diamond (carbon), Be–Mg complex (BeC–MgC), lowest-energy configuration for each charge state / DFT-r2SCAN / relaxation volume (charge -2, Fermi level at the valence band top): 11.4 Å³ / relaxation volume (charge -2, Fermi level at the conduction band bottom): 9.7 Å³ / slope of the formation energy with tensile biaxial strain in the (001) plane (charge -2, Fermi level at the valence band top): -572 meV/% / slope of the formation energy with tensile strain under uniaxial stress along [110] (charge -2, Fermi level at the valence band top, minimum over orientations): -361 meV/% / slope of the formation energy with tensile strain under uniaxial stress along [110] (charge -2, Fermi level at the valence band top, maximum over orientations): -204 meV/%
zircon (ZrSiO₄), Al–H complex (Al_Si–Hᵢ), lowest-energy configuration for each charge state / DFT-HSE06 (remark: the pair may not be bound; not checked against measurements) / relaxation volume (charge -2, Fermi level at the valence band top): 9.0 Å³ / relaxation volume (charge -2, Fermi level at the conduction band bottom): 0.2 Å³ / slope of the formation energy with tensile biaxial strain in the (001) plane (charge -2, Fermi level at the valence band top): -28 meV/% / slope of the formation energy with tensile strain under uniaxial stress along [100] (charge -2, Fermi level at the valence band top, minimum over orientations): -25 meV/% / slope of the formation energy with tensile strain under uniaxial stress along [100] (charge -2, Fermi level at the valence band top, maximum over orientations): -2 meV/%
α-quartz SiO2 (space group P3221), N on O's site next to Zr on Si's site, in its lowest form at each charge / DFT-r2SCAN (remark: depends on the cell's size; not checked against measurements) / relaxation volume (charge +1, Fermi level at the valence band top): 12.5 Å³ / relaxation volume (charge +1, Fermi level at the conduction band bottom): 27.4 Å³ / slope of the formation energy with tensile biaxial strain in the (001) plane (charge +1, Fermi level at the valence band top): -115 meV/% / slope of the formation energy with tensile strain under uniaxial stress along [100] (charge +1, Fermi level at the valence band top, minimum over orientations): -117 meV/% / slope of the formation energy with tensile strain under uniaxial stress along [100] (charge +1, Fermi level at the valence band top, maximum over orientations): 48 meV/%
wurtzite AlN (space group P63mc), Mg on Al's site next to Y on Al's site, in its lowest form at each charge / DD-r2SCAN (remark: not checked against measurements) / relaxation volume (charge -1, Fermi level at the valence band top): 17.3 Å³ / relaxation volume (charge -1, Fermi level at the conduction band bottom): 10.3 Å³ / slope of the formation energy with tensile biaxial strain in the (001) plane (charge -1, Fermi level at the valence band top): -566 meV/% / slope of the formation energy with tensile strain under uniaxial stress along [100] (charge -1, Fermi level at the valence band top, minimum over orientations): -210 meV/% / slope of the formation energy with tensile strain under uniaxial stress along [100] (charge -1, Fermi level at the valence band top, maximum over orientations): -197 meV/%
wurtzite GaN (space group P63mc), Fe on Ga's site next to Sn on Ga's site, in its lowest form at each charge / DFT-r2SCAN (remark: not checked against measurements) / relaxation volume (charge 0): 9.5 Å³ / slope of the formation energy with tensile biaxial strain in the (001) plane (charge 0): -192 meV/% / slope of the formation energy with tensile strain under uniaxial stress along [100] (charge 0, minimum over orientations): -70 meV/% / slope of the formation energy with tensile strain under uniaxial stress along [100] (charge 0, maximum over orientations): -63 meV/%
4H-carborundum, defect pair of Be on the Si site and vanadium on the Si site, lowest-energy configuration for each charge state / DFT-r2SCAN (remark: not checked against measurements) / relaxation volume (charge 0): 1.3 Å³ / slope of the formation energy with tensile biaxial strain in the (001) plane (charge 0): -60 meV/% / slope of the formation energy with tensile strain under uniaxial stress along [100] (charge 0, minimum over orientations): -42 meV/% / slope of the formation energy with tensile strain under uniaxial stress along [100] (charge 0, maximum over orientations): -11 meV/%
monoclinic hafnium dioxide (space group P2₁/c, monoclinic), F–La complex (FO–LaHf), lowest-energy configuration for each charge state / DD-r2SCAN (remark: not checked against measurements) / relaxation volume (charge -2, Fermi level at the valence band top): 16.6 Å³ / relaxation volume (charge -2, Fermi level at the conduction band bottom): 14.1 Å³ / slope of the formation energy with tensile biaxial strain in the (001) plane (charge -2, Fermi level at the valence band top): -212 meV/% / slope of the formation energy with tensile strain under uniaxial stress along [100] (charge -2, Fermi level at the valence band top): -115 meV/%
rock salt tantalum(IV) carbide, Ni–vacancy complex (NiTa–VTa), at the global minimum of its migration energy profile / DFT-PBEsol (remark: a rival form or path lies close; not checked against measurements) / relaxation volume: -3.8 Å³
sinoite (disilicon dinitride oxide), Ni interstitial (Niᵢ), at the global minimum of its migration energy profile / DFT-HSE06 (remark: a rival form or path lies close; not checked against measurements) / relaxation volume (charge 0): -0.5 Å³
baddeleyite (zirconium oxide), C–Cl complex (CO–ClO), lowest-energy configuration for each charge state / DFT-HSE06 (remark: not checked against measurements) / relaxation volume (charge -1, Fermi level at the valence band top): 18.2 Å³ / relaxation volume (charge -1, Fermi level at the conduction band bottom): 18.7 Å³ / slope of the formation energy with tensile biaxial strain in the (001) plane (charge -1, Fermi level at the valence band top): -186 meV/% / slope of the formation energy with tensile strain under uniaxial stress along [100] (charge -1, Fermi level at the valence band top): -191 meV/%
columbium (Nb), Mo at a substitutional site (MoNb) / DFT-r2SCAN (remark: the same calculation in PBEsol missed its lab check) / relaxation volume: -2.8 Å³ / slope of the formation energy with tensile biaxial strain in the (110) plane: 14 meV/% / slope of the formation energy with tensile strain under uniaxial stress along [100]: 9 meV/%
Ti (space group P63/mmc), He migration by the interstitial mechanism, at the highest saddle for diffusion in three dimensions, He next to 4 Ti / DFT-r2SCAN (remark: rough, from a coarse k-mesh) / relaxation volume: 8.7 Å³
gallium monophosphide (GaP), Cd–Te complex (CdGa–TeP), lowest-energy configuration for each charge state / DFT-r2SCAN (remark: not checked against measurements) / relaxation volume (charge 0): 23.7 Å³ / slope of the formation energy with tensile biaxial strain in the (001) plane (charge 0): -149 meV/% / slope of the formation energy with tensile strain under uniaxial stress along [110] (charge 0, minimum over orientations): -81 meV/% / slope of the formation energy with tensile strain under uniaxial stress along [110] (charge 0, maximum over orientations): -65 meV/%
diamond cubic Si (space group Fd-3m), Te on Si's site next to a vacancy of Si, in its lowest form at each charge / DFT-r2SCAN / relaxation volume (charge -1, Fermi level at the valence band top): -7.1 Å³ / relaxation volume (charge -1, Fermi level at the conduction band bottom): -4.3 Å³ / slope of the formation energy with tensile biaxial strain in the (001) plane (charge -1, Fermi level at the valence band top, minimum over orientations): 29 meV/% / slope of the formation energy with tensile biaxial strain in the (001) plane (charge -1, Fermi level at the valence band top, maximum over orientations): 106 meV/% / slope of the formation energy with tensile strain under uniaxial stress along [110] (charge -1, Fermi level at the valence band top, minimum over orientations): -2 meV/% / slope of the formation energy with tensile strain under uniaxial stress along [110] (charge -1, Fermi level at the valence band top, maximum over orientations): 82 meV/%
CuAu-I ordered In₀.₅Ga₀.₅As (space group P4̄m2, tetragonal), Si–Zn complex (SiGa–ZnGa), atomically ordered alloy, global-minimum geometry for each charge state q / DFT-HSE06 (remark: not checked against measurements) / relaxation volume (charge 0): -4.6 Å³ / slope of the formation energy with tensile biaxial strain in the (001) plane (charge 0): 15 meV/% / slope of the formation energy with tensile strain under uniaxial stress along [100] of the tetragonal cell (charge 0, minimum over orientations): 6 meV/% / slope of the formation energy with tensile strain under uniaxial stress along [100] of the tetragonal cell (charge 0, maximum over orientations): 9 meV/%
Mo3Si (space group Pm-3n), N trapped at a vacancy of Si, N next to 4 Mo, one Mo atom moved from its own site to a site of Si / DFT-r2SCAN (remark: rough, from a coarse k-mesh) / relaxation volume: 3.3 Å³